Within ωB97M-V with measured sublimation enthalpies and rev-vdW-DF2's formation energy of the solid, the reaction 2 Co(iPr-dad)2(g) + SiHCl3(g) → Co2Si(s) + 21/2 C2H4(g) + 8 HCN(g) + 3 CH4(g) + 3 HCl(g) (iPr-dad: 1,4-diisopropyl-1,4-diazabutadiene) (remark: this method missed its lab check) is found to have a 298 K reaction enthalpy of 15.86 eV.
The reaction BCl3(g) → BCl2* + Cl* (dissociative adsorption; BCl2 goes to the Ge atom and Cl to the Sn atom) at the two atoms of one dimer (bare Ge and bare Sn) on otherwise hydrogen-covered germanium (001)-(2×1) surface (2.56 nm² cell) was studied in RPBE//r²SCAN+rVV10 (remark: not checked against measurements), where its adsorption energy prior to reaction, negative for binding equals 0.26 eV and its E$_{rxn}$ (product vs. separated reactants) equals -0.54 eV.